First-principles data

Crystal; Space group; Functional; Hole Fermi surface complexity factor (HSE06); HSE06 hole effective mass along the lightest direction [m₀]; HSE06 hole effective mass along the heaviest direction [m₀]; Smallest HSE06 direct gap between the top two valence bands near the band edge [eV]; Assured valence-band Fermi surface complexity factor Nv*K* from HSE06; Assured hole DOS mass mdh calculated with the HSE06 hybrid functional [m₀]
MgIn2Se4; I-4; HSE06; 2.1; 0.97; 1.03; 0.00; 2.1; 1.61
Mg9Sb2AsN3; P-3m1; HSE06; 1.4; 0.39; 0.41; 0.00; 1.4; 0.52
MgCdTe2; I-42d; HSE06; 1.8; 0.69; 0.71; 0.00; 1.8; 1.04
Mg4As2Te; I-4m2; HSE06; 0.8; 0.71; 1.35; 0.10; 0.8; 0.75
Ag2HgSiTe2Se2; C2; HSE06; 1.1; 0.27; 1.78; 0.16; 1.1; 0.49
Zn2Be2Se3S; Pmn21; HSE06; 1.0; 0.37; 1.30; 0.10; 1.0; 0.64
MgZnTe2; I-42d; HSE06; 1.6; 0.63; 0.64; 0.01; 1.6; 0.85
MgInPSe; Pmn21; HSE06; 4.3; 0.17; 24.97; 0.21; 4.3; 1.13
Mg2ZnBeTe4; Pc; HSE06; 1.1; 0.67; 0.82; 0.02; 1.1; 0.82
AgMgInSe3; Cm; HSE06; 5.4; 0.28; 26.67; 0.40; 4.1; 1.87
Be2SeS; R3m; HSE06; 1.2; 0.35; 1.81; 0.18; 1.2; 0.54
HgCd7Te8; F-43m; HSE06; 1.9; 0.49; 0.49; 0.00; 1.9; 0.76